DFT results

DFT-HSE06 run on cubic Mg2NiIr (#225) (remark: doubtful: it includes the strain energy of another functional's geometry) finished: ΔE_f = -0.33 eV/atom
DFT-PBEsol run on PdCuNiSn2 (P3m1) finished: ΔE_f = -0.22 eV/atom
r²SCAN+D3(BJ)-ATM run on tetragonal Ag2SbAlTe4 (#82) (remark: doubtful: it includes the strain energy of another functional's geometry) finished: ΔE_f = -0.15 eV/atom
DFT-r2SCAN run on orthorhombic WMoN2 (#38) finished: ΔE_f = -0.30 eV/atom
DFT-PBEsol run on zircon-type lutetium orthovanadate (#141) finished: ΔE_f = -3.07 eV/atom
DFT (LDA) run on orthorhombic Cd2SeTe (#26) (remark: doubtful: it includes the strain energy of another functional's geometry) finished: ΔE_f = -0.43 eV/atom
DFT-r2SCAN run on orthorhombic Cs4CuAu2Ag (#25) finished: ΔE_f = -0.10 eV/atom
DFT (LDA) run on hexagonal Rb2Ag2SeTe (#187) finished: ΔE_f = -0.64 eV/atom
SevenNet-0 (machine-learned potential) run on triclinic BaAlGaO4 (#1) finished: ΔE_f = -2.67 eV/atom
r²SCAN+SOC run on trigonal Ga3SbN3As (#156) finished: ΔE_f = -0.11 eV/atom
DFT-r2SCAN run on LiHgCl3 (C2/m) (remark: doubtful: it includes the strain energy of another functional's geometry) finished: ΔE_f = -1.25 eV/atom
PET-OMat-S (machine-learned potential) run on In4Al3As2Sb5 (R3m) finished: ΔE_f = -0.15 eV/atom